Crystal  Space group  System  Method  Result
monoclinic MnSO3·3H2O(10-1) slab  -  terminated by H (out of OH), with OH, OH, S, O (out of OH), H, O, Mn, OH2, O, O, OH2, Mn, O, H, OH, S, OH, OH, OH, OH, S, OH and H beneath  r2SCAN+U+rVV10  outward relaxation of surface H atoms relative to the slab center -1.61 Å
Y2Au5F21(010) slab  P2/c  terminated by 2 F, with 2 F, Au, 2 F, Au2F4 and 2 F beneath  DFT-r2SCAN  outward relaxation of surface F atoms relative to the slab center -0.14 Å
Y2PdAu(100) slab  P21/m  terminated by 2 Y, with PdAu beneath  DFT-r2SCAN  outward relaxation of surface Y atoms relative to the slab center -0.11 Å
tetragonal ZrOS(100) slab  P4/nmm  ZrOS-terminated, with ZrOS beneath  DFT-r2SCAN  outward relaxation of surface Zr atoms relative to the slab center -0.10 Å; outward relaxation of surface O atoms relative to the slab center 0.68 Å; outward relaxation of surface S atoms relative to the slab center -0.02 Å